Computed values

PET-OMat-S (machine-learned potential) predicts that orthorhombic TaVO₄ in Pmmm, orthorhombic has a Hill shear modulus of 79.03 GPa, a Young's modulus (Voigt–Reuss–Hill average) of 209.0 GPa, a Voigt-Reuss-Hill Poisson ratio ν_VRH of 0.323, a polycrystalline longitudinal sound velocity of 6.538 km s⁻¹, a transverse wave speed cT in a polycrystalline solid of 3.347 km s⁻¹ and a Debye temperature from elastic wave velocities of 493.0 K.